Calculated properties

| formula | space group | case | functional | remark | result |
|---|---|---|---|---|---|
| ferroelectric orthorhombic HfO₂ | - | P on the O site, 4a site, nearest neighbours 3 Hf + 1 O, d_avg = 2.21 Å | r²SCAN | - | nearest-neighbour distance d_NN of P (neighbour: O), charge +7 1.67 angstrom; P off-site displacement, q = +7 1.72 angstrom; nearest-neighbour distance d_NN of P (neighbour: O), charge +3 1.65 angstrom; P off-site displacement, q = +3 1.14 angstrom; nearest-neighbour distance d_NN of P (neighbour: O), charge +1 1.75 angstrom; P off-site displacement, q = +1 0.68 angstrom |
| quartz-type GeO₂ | - | P interstitial | r²SCAN | this charge state isn't settled | nearest-neighbour distance d_NN of P (neighbour: O), charge +5 1.50 angstrom; nearest-neighbour distance d_NN of P (neighbour: O), charge +4 1.53 angstrom; nearest-neighbour distance d_NN of P (neighbour: O), charge +2 1.61 angstrom; nearest-neighbour distance d_NN of P (neighbour: O), charge +1 1.54 angstrom; nearest-neighbour distance d_NN of P (neighbour: O), charge -1 1.54 angstrom |
| rutile SnO₂ | P4₂/mnm | P on the O site | r²SCAN | - | nearest-neighbour distance d_NN of P (neighbour: O), charge +5 1.61 angstrom; P off-site displacement, q = +5 1.63 angstrom; nearest-neighbour distance d_NN of P (neighbour: O), charge +3 1.64 angstrom; P off-site displacement, q = +3 1.35 angstrom; nearest-neighbour distance d_NN of P (neighbour: O), charge +1 1.72 angstrom; P off-site displacement, q = +1 0.90 angstrom |
| wurtzite BeO | P63mc | P on Be's site | DD-RSH-CAM | - | nearest-neighbour distance d_NN of P (neighbour: O), charge -1 1.88 angstrom; P off-site displacement, q = -1 0.44 angstrom; nearest-neighbour distance d_NN of P (neighbour: O), charge -2 1.66 angstrom; P off-site displacement, q = -2 0.87 angstrom; nearest-neighbour distance d_NN of P (neighbour: O), charge -3 1.82 angstrom; P off-site displacement, q = -3 0.87 angstrom |